First-principles data

| Formula | System | Functional | Remark | Result |
|---|---|---|---|---|
| SiMe3Cl adsorbed on chlorinated monoclinic HfO2(-111), with 2.3 terminal Cl and 6.9 bridging Cl per nm² | molecular adsorbate, areal density 0.76 nm⁻² | RPA+rSE@PBEsol//r²SCAN+rVV10 | not checked against measurements | E_ad (negative values indicate attraction to the surface) -0.40 eV |
| aqueous half-reaction [Cu(CH2N5)2(H2O)3] + e⁻ ⇌ [Cu(CH2N5)2]⁻ + 3 H2O | ligand, in any protonation state: 5-aminotetrazolate | ωB97M-V/SMD//B3LYP-D4 with no outer waters and a literature proton hydration energy | this method missed its lab check; the method's mean absolute error on like measurements is 0.49 V | E°_red (vs. SHE) 0.83 V |
| a shorted capacitor of wurtzite Al0.67Sc0.33N (0001) between Ir(111) electrodes | 8 cation planes thick, ordered alloy with zigzag chains of the rarer cation, fcc Ir strained to fit the film, abrupt single-domain model, planes counted from the interface that the polarization points away from | r²SCAN+rVV10 | not checked against measurements | layer-projected DOS at the Fermi energy, cation layer 1 0.031 per eV per cation; layer-projected DOS at the Fermi energy, cation layer 2 0.0033 per eV per cation; layer-projected DOS at the Fermi energy, cation layer 3 0.00037 per eV per cation; layer-projected DOS at the Fermi energy, cation layer 4 7.9e-05 per eV per cation; layer-projected DOS at the Fermi energy, cation layer 5 0.00022 per eV per cation; layer-projected DOS at the Fermi energy, cation layer 6 0.00090 per eV per cation |
| interstitial O at the coincidence interface of Al3Sc(111) with two sheets of graphene | 0.87 nm² per solute atom, 3:16 coincidence of surface unit cells, 30° in-plane rotation, strain in graphene of 1.8% and 1.8% | r²SCAN+rVV10 | the same calculation in r2SCAN missed its lab check; an idealized interface, with no sites tried inside the graphene | change in ideal cleavage energy per impurity atom with the impurity staying on graphene (Rice–Wang, negative if weakening) 5.64 eV; change in the work of separation per area (solute on the graphene fracture surface) 1.04 J/m² |
| isolated Ti⁰–Bi⁰ atom pair | lowest electronic state found, classical scattering, repulsive part of the potential, Ti projectile on a stationary Bi target, lab-frame energy | scalar-relativistic r²SCAN | not checked against measurements | nuclear stopping power per unit atomic number density at 123 eV 189 eV Å²; nuclear stopping power per unit atomic number density at 369 eV 347 eV Å²; nuclear stopping power per unit atomic number density at 1229 eV 617 eV Å²; nuclear stopping power per unit atomic number density at 3687 eV 981 eV Å² |
| the gas-phase dissociation Si(OH)(OEt)⁺ → Si(OH) + OEt⁺ (rearranged) | - | ωB97M-V//ωB97X-D3(BJ) | not checked against measurements | 0 K dissociation energy 2.39 eV |
| clean molybdenum (110) surface | reaction GaCl3 → GaCl2* + Cl* at a full inhibitor layer of (dimethylamino)trimethylsilane (bound by SiMe3(NMe2) → SiC5H14N* + ½ H2; 2.0 per nm²), less one molecule per cell,, in-plane cell area 1.54 nm², pressure of the gas 10 Pa | transition-state theory on rev-vdW-DF2//r²SCAN+rVV10 | not checked against measurements; an upper limit; with estimated vibrations | decadic logarithm of the reaction probability per incident molecule at 250 °C 0.0 |
| adsorbed layer of CHC on Al-terminated Al3Ti(110) | surface cell area 1.4 nm² | rev-vdW-DF2 | not checked against measurements; the surface itself rearranges; lies above a mixture of thinner and denser layers in rev-vdW-DF2 | average formation energy per adsorbate with respect to CH4 and H2 gases, 2.9 adsorbates/nm² 2.99 eV |
| NiSi(010) (clean surface, Pnma indexing, b = shortest axis) | F atom (bonded to N; one of 3 alike) of intact adsorbed NF3, surface coverage 0.89 nm⁻² | RPBE ΔSCF on r²SCAN+rVV10 geometries | not checked against measurements; the thin slab distorts; the surface is metastable, as it has a lower form; at best metastable, as a reacted form is lower | F 1s core-level shift (CLS) from F bound to N in gas-phase NF3 after conversion to the vacuum scale by adding the adsorbate-free surface's work function -3.70 eV |
| one K atom on free-standing monolayer h-BN with a 21.8° tilt boundary of pentagons and heptagons, with N-N bonds | - | r²SCAN+rVV10 | not checked against measurements | penetration barrier from above, relative to the landing site 7.20 eV; energy barrier for penetration through the sheet from below, measured from the landing site 7.20 eV; through-sheet diffusion barrier from the deepest site 7.36 eV |
| the gas-phase reaction BHBr2 → BBr + HBr | - | r²SCAN-D4//PBE0-D3(BJ) | not checked against measurements | enthalpy change for the reaction at 298 K 360.1 kJ mol⁻¹ |
| subsurface C_i beneath Co/Si-terminated CoSi2(110) | 1.2 C/nm², most stable site at depth ≤ 2.15 Å | rev-vdW-DF2 | - | vertical position of C above the clean surface's outermost atoms -0.39 Å; C–Si NN distance 1.83 Å; C–Co NN distance 1.84 Å; net charge on carbon (Bader partitioning) -1.55 e |